Within PBEsol+SOC, Nb2MnIr2NiAl2 (P-4m2) is found to have a N(E) within ~0.2 eV of EF of 0.578 states/eV per atom. CaInI₃ (R3m) was studied in AM05, where its computed energy gap equals 3.25 eV. Within r2SCAN+SOC, W₃Nb₃Pt₂ (Pmm2) is found to have a mean atomic volume of 16.4 A^3/atom. NaAgGa₂S₄ (I-42m) was studied in hybrid DFT (HSE06), where its computed energy gap equals 2.42 eV.